DFT-PBEsol gives ordered AgAl$_{0.5}$Ga$_{0.5}$O$_{2}$ (space group P2/m, no. 10) a bulk modulus of 163 GPa.
DFT-PBEsol predicts that Al2S3 (space group I41md) has a bulk modulus of 31 GPa.
vdW-DF-cx predicts that alpha-Pt$_{2}$Si has a bulk modulus of 220 GPa.
EAM (force field) gives intermetallic FeCo$_{3}$Ni (space group P2$_{1}$/m, no. 11) a bulk modulus of 165 GPa.
PET-OMat-S (machine-learned potential) predicts that Ga$_{2}$CS (space group P$\bar{4}$m2, no. 115) has a bulk modulus of 98 GPa.
MACE-MPA-0+D3(BJ) (machine-learned potential) predicts that SrNiTeO6 (space group P312) has a bulk modulus of 101 GPa.
PET-OMAD-S (machine-learned potential) gives ordered TaZrS$_{3}$Te$_{0.5}$Se$_{0.5}$ (space group Cm, no. 8) a bulk modulus of 28 GPa.
PBEsol0 predicts that Sb6MoO12 (space group R-3) has a bulk modulus of 26 GPa.
DFT-PBEsol gives the strontium lithium yttrium sulfide SrLi$_{2}$Y$_{3}$S$_{6}$ (space group C2/m, no. 12) a bulk modulus of 59 GPa.
DFT-r2SCAN gives CuAl$_{3}$As$_{2}$Se$_{2}$ (space group P$\bar{4}$m2, no. 115) a bulk modulus of 74 GPa.
DFT-PBEsol predicts that the titanium aluminum gallium nitride Ti$_{6}$AlGa$_{2}$N$_{3}$ (space group C2/m, no. 12) has a bulk modulus of 165 GPa.
DFT-PBEsol predicts that intermetallic V$_{8}$Ni (space group I4/mmm, no. 139) has a bulk modulus of 204 GPa.
SevenNet-0 (machine-learned potential) gives Sc$_{2}$AsSbO$_{8}$ (space group Cmmm, no. 65) a bulk modulus of 174 GPa.
vdW-DF2 gives Mg$_{6}$Te$_{5}$Se (space group C2/m, no. 12) a bulk modulus of 41 GPa.
PET-MAD-S 1.6 (machine-learned potential) gives TaAsS (space group Immm) a bulk modulus of 126 GPa.
DFT-PBEsol gives Ni4InSn2Sb (space group Pmm2) a bulk modulus of 125 GPa.
EAM (force field) gives intermetallic Fe$_{3}$CoPtNi$_{7}$ (space group Pmm2, no. 25) a bulk modulus of 168 GPa.
DFT-r2SCAN predicts that HfNF (space group R$\bar{3}$m, no. 166) has a bulk modulus of 200 GPa.
DFT-r2SCAN predicts that Hf2CAs (space group P63/mmc) (on the lattice of Hf2CSb) has a bulk modulus of 106 GPa.
PET-OMat-S (machine-learned potential) predicts that intermetallic Ni$_{3}$Ag$_{2}$Cu$_{2}$ (space group C2/m, no. 12) has a bulk modulus of 145 GPa.
DFT (LDA) gives Pb2AuO2I (space group R-3m) a bulk modulus of 62 GPa.
MACE-MPA-0 (machine-learned potential) predicts that intermetallic Mo$_{3}$Rh$_{2}$Cu$_{3}$ (space group R32, no. 155) has a bulk modulus of 222 GPa.
MACE-MPA-0 (machine-learned potential) predicts that intermetallic ScNbCo$_{4}$ (space group F$\bar{4}$3m, no. 216) has a bulk modulus of 170 GPa.
DFT-HSE06 gives the vanadium gold aluminum boride V$_{4}$AuAlB$_{2}$ (space group P$\bar{6}$m2, no. 187) a bulk modulus of 183 GPa.